Computed values

| formula | space group | case | expt. | theory | remark | result |
|---|---|---|---|---|---|---|
| orthorhombic V3AsN | #63 | C substituting for N, 1 in 6 | - | mBEEF | doubtful: it includes the strain energy of another functional's geometry | substitutional energy 1.08 eV |
| cubic NbMo15 | #221 | neutral Nb antisite on the Mo site (site 1 of 4), 32-atom cell, Nb-rich | - | PBEsol | - | ΔEf -0.43 eV |
| cubic MoCoSi | #216 | - | - | PBEsol | - | lattice parameter a 5.491 Å; ρ 7.342 g/cm^3; mean nearest-neighbour distance 2.377 Å; smallest interatomic separation 2.377 Å |
| Ni3V2O8 | Cmce | - | - | PBEsol | doubtful: it includes the strain energy of another functional's geometry | formation energy from the elements -1.64 eV/atom |
| hexagonal Mn3Al9Si | #194 | Cr substituting for Mn, 1 in 6 | - | LDA | doubtful: the moment doesn't fit the electron count, so bands are partly filled on this k-mesh | total magnetic moment per cell 3.592 μB; largest local magnetic moment (spin contribution) 1.043 μB |
| tetragonal PbSe2 | #140 | Mn substituting for Pb, 1 in 8 | - | r2SCAN+SOC | - | total magnetic moment per cell 4.99 μB; largest local magnetic moment (spin contribution) 4.462 μB; largest absolute orbital contribution to an atom's magnetic moment 0.003 μB |
| tetragonal Zr4N5(100) surface | #87 | 3.6 Å film | - | r2SCAN | - | mean nearest-neighbour distance 2.043 Å; geometric slab thickness excluding atomic radii 3.124 Å; smallest interatomic separation 1.944 Å |
| mullite-type Bi2Fe4O9 | - | Cl substituting for O (site 1 of 4), 1 in 18 | - | r2SCAN | not the ground state | total magnetic moment per cell 39 μB; largest local magnetic moment (spin contribution) 4.062 μB |
| monoclinic W2P3 | #12 | neutral P monovacancy (site 1 of 3), 30-atom cell | - | HSE06 | - | density of states N(E) averaged over approximately EF ± 0.4 eV 0.306 states/eV per atom |
| orthorhombic TiCoAl(100) surface | #63 | 7.7 Å film | - | r2SCAN | - | mean nearest-neighbour distance 2.359 Å; geometric slab thickness excluding atomic radii 6.033 Å; smallest interatomic separation 2.320 Å |
| monoclinic Ca3Cu7Zn2 | #12 | neutral Cu monovacancy (7-fold site), 36-atom cell | - | PBEsol | - | density of states N(E) averaged over approximately EF ± 0.4 eV 0.461 states/eV per atom |
| orthorhombic GaAl2As3 | #36 | neutral Ga monovacancy, 72-atom cell | - | r2SCAN0 | - | calculated widest DOS gap near the Fermi level EF 1.307 eV; total magnetic moment per cell 3 μB; largest local magnetic moment (spin contribution) 0.381 μB |
| monoclinic ordered Cd0.2Hg0.8Se0.2S0.2Te0.6 | #6 | - | - | PBE0 | doubtful: it includes the strain energy of another functional's geometry | alloy formation enthalpy from the R3m parent compounds CdHg4Se2Te3 and CdHg4S2Te3 0.069 meV per atom |
| delafossite YCuO2 | #166 | Cd substituting for Cu, 1 in 7 | undoped YCuO2 (phase not stated): optical gap 3.5 eV | LDA+U | - | calculated widest DOS gap near the Fermi level EF 1.555 eV; calculated energy separation between the highest filled and lowest empty states 0.000 eV |
| antifluorite Mg2Ge | #225 | - | - | optB86b-vdW | - | calculated energy separation between the highest filled and lowest empty states 0.152 eV |
| orthorhombic Ca2MgO3 | #71 | - | - | rigid-ion Morse (force field) | - | average volume per atom 12.3 Å3/atom |
| orthorhombic La2PdCu3Sn4 | #21 | Ga substituting for Sn (site 2 of 3), 1 in 12 | - | r2SCAN | - | density of states N(E) averaged over approximately EF ± 0.4 eV 0.425 states/eV per atom |
| tetragonal Ti5S4(110) surface | #87 | 13.2 Å film | - | r2SCAN | - | mean nearest-neighbour distance 2.458 Å; geometric slab thickness excluding atomic radii 10.91 Å; smallest interatomic separation 2.437 Å |
| tetragonal Ca8As5S | #82 | neutral As monovacancy (site 1 of 2), 28-atom cell, from the pure elements | - | LDA | doubtful: it includes the strain energy of another functional's geometry | ΔEf 1.82 eV |
| orthorhombic Co6Ga5Ge(010) surface | #65 | 12.1 Å film | - | r2SCAN | - | calculated band gap 0.00 eV |
| tetragonal ordered YIn1.5Al1.5N4 | #81 | neutral O interstitial defect, 32-atom cell | - | SCAN | - | calculated widest DOS gap near the Fermi level EF 0.717 eV; calculated energy separation between the highest filled and lowest empty states 0.717 eV |
| rhombohedral Ca2SCl2 | #166 | 2D form, 1 layer | - | sX-LDA | - | calculated band gap 4.46 eV |
| cubic NaAg3S2 | #227 | Cu substituting for Ag, 1 in 12 | - | HSE06 | - | substitutional energy -0.26 eV |
| K2MnCl4Br2 | I4/mmm | (101) surface, 17.0 Å film | - | PET-OMat-S (machine-learned potential) | - | surface energy σ 0.04 J/m2 |